DFT results

1. HgPtSSe (space group Cm): HSE06 ΔHf -0.39 eV/atom
2. Li2Tl (space group Cmcm): r2SCAN ΔHf -0.28 eV/atom
3. In2MgS2Se2 (space group R-3m): r²SCAN+rVV10 ΔHf -0.99 eV/atom
4. hexagonal SrNiO3 (space group P63/mmc): r2SCAN ΔHf -1.94 eV/atom